With r²SCAN, we obtain for Sn solute atom in the Σ9 (114)/[1-10] symmetric tilt GB of face-centred cubic Ir (one solute per 1.25 nm² of boundary area) (remark: not checked against measurements; the parted cell's thin grains changed as it relaxed) a free-surface segregation energy from a substitutional site in bulk Ir (negative if bound) (solute at its most stable site on either fracture surface) of -2.99 eV.

Calculations on aluminum at the coincidence-lattice interface between the (111) face of Ir and the (001) face of TiN (one impurity atom per 1.02 nm², near-coincidence match of 16:11 surface cells, in-plane rotation 4.3°, misfit accommodated by straining TiN 3.6% and 0.3%) with r²SCAN (remark: not checked against measurements; an idealized interface, with no sites tried inside the TiN) yield a free-surface segregation energy from a substitutional site in bulk Ir (negative if bound) (solute on the Ir fracture surface) of -0.46 eV.